Bi₄Si₃O₁₂ in I4̄3d, No. 220
functional: r²SCAN
mean electron mass: 1.98 electron masses

LiSn₂Te₃ in P4/mmm, No. 123, (111)-oriented surface
functional: r²SCAN
remark: perhaps lowered by a distortion
surface energy: 0.20 J/m²

HfNi₄Pt in F4̄3m, No. 216
functional: r²SCAN
bulk modulus: 225 GPa

Cs₂MnSe₂ in Ibam, No. 72
functional: r2SCAN+rVV10, with faces that a learned potential relaxed and DFT didn't
formation energy of a 5 nm particle, from slabs that a learned potential relaxed and DFT didn't: -1.199 eV per atom

Y₄Ta₁₂O₃₅S in P1, No. 1
functional: r2SCANh
energy of formation: -3.24 eV per atom

Cs₃Ta₂As₄O₁₂Cl in C2/m, No. 12
functional: HSE06
computed least direct gap: 4.18 eV
computed band gap with spin-orbit coupling: 4.08 eV

Y₂Be₂SiO₇ in C2/c, No. 15
functional: r2SCAN+U ΔSCF, scaled to measurement
remark: in a strongly distorted host
estimated energy of Ce³⁺'s lowest 4f-5d absorption: 3.56 eV

AlAsO₄ in R3̄, No. 148
functional: r2SCAN+rVV10
shear modulus: 60 GPa
Young's modulus: 145 GPa